Crystal	Case	Theory	WBI of the Si–O bond to the leaving group	Partial charge on the central Si from IAO population analysis [e]	Intrinsic atomic orbital (IAO) charge of the departing oxygen [e]
the fourth transition state in the aqueous cleavage of the Si-O bond of SiF3-OSi(OH)3 (a cluster model of SiO2) by HF2⁻	6 further explicit waters, etchant at 1 mol/L, associative path; at this point: Si-O breaks	ωB97M-V/SMD//B3LYP-D4	0.04	2.08	-0.90